Within r²SCAN, Na$_3$NbO$_4$ in P4$_1$22, #91 is found to have a density of 3.90 g/cm³, an energy above competing phases of 9 meV/atom and a cohesive energy of 5.06 eV/atom. In experiments on Na3NbO4 (monoclinic, C2/m), the density is 3.84 g/cm³.
Pb$_3$TiO$_6$ in Cmc2$_1$, #36 was studied in r2SCAN+rVV10, where its density equals 8.36 g/cm³, its energy above competing phases equals 113 meV/atom and its cohesive energy equals 4.90 eV/atom.
Within GGA-PBEsol, Mg$_{17}$Ta$_8$N$_{24}$ in C2/m, #12 is found to have a density of 7.12 g/cm³, an energy above competing phases of 116 meV/atom and a states at Fermi level of 0.13 per eV per atom.
TiBBi in Cmmm was studied in r²SCAN, where its density equals 7.83 g/cm³, its energy above competing phases equals 138 meV/atom, its cohesive energy equals 4.89 eV/atom and its states at Fermi level equals 0.33 per eV per atom.
Within r²SCAN, Ga4O5 in C2/m is found to have a density of 5.55 g/cm³, an energy above competing phases of 148 meV/atom, a cohesive energy of 4.64 eV/atom and a states at Fermi level of 0.09 per eV per atom.
DyYF$_6$ in P321, #150 was studied in r²SCAN, where its density equals 6.65 g/cm³ and its energy above competing phases equals 27 meV/atom.
TiWO$_5$ in Cmcm, #63 was studied in r2SCAN+U, where its density equals 4.37 g/cm³.
Within r²SCAN, Fe$_5$Ge$_4$ in I4/m, #87 is found to have a density of 7.74 g/cm³, an energy above competing phases of 133 meV/atom, a cohesive energy of 4.24 eV/atom and a states at Fermi level of 0.43 per eV per atom.
Within r2SCAN+rVV10, CsYMgSe$_3$ in Cmcm, #63 is found to have a density of 4.32 g/cm³, an energy above competing phases of 9 meV/atom and a cohesive energy of 4.35 eV/atom.
Within r²SCAN, CaTi$_4$Sn$_3$O$_{12}$ in P$\bar{1}$, #2 is found to have a density of 4.48 g/cm³ and a cohesive energy of 5.95 eV/atom.
Mn$_3$ScN$_4$ in Pm$\bar{3}$m, #221 was studied in r²SCAN, where its density equals 5.60 g/cm³, its cohesive energy equals 5.05 eV/atom and its states at Fermi level equals 0.243 per eV per atom.
Rb2Ba2HfNb2O10 in Cmcm was studied in r²SCAN, where its density equals 6.16 g/cm³ and its cohesive energy equals 6.22 eV/atom.